DFT results

α-cristobalite SiO2(101) with 4.9 Q³ silanols/nm², O atom (in Cl3H2HfO3Si; bonded to H and Hf; accepting an H bond from O; one of 2 alike) of the adsorbed product of the step Hf-O-H* + SiCl4 → Hf-O-SiCl3* + HCl (earlier: HfCl4 binds at O-H and loses Cl as HCl, then H2O replaces the grafted group's Cl with OH, releasing HCl (three times)), coverage 0.61 per nm²
functional: HSE06 ΔSCF on r2SCAN+rVV10 geometries
remark: its lab check passed, but had no case like this; the product may have lower forms
O 1s core-electron binding energy (CEBE) from the adsorbate-free substrate's vacuum level on a scale anchored to one measured line: 537.88 eV
O 1s binding energy shift relative to the substrate peak: -0.07 eV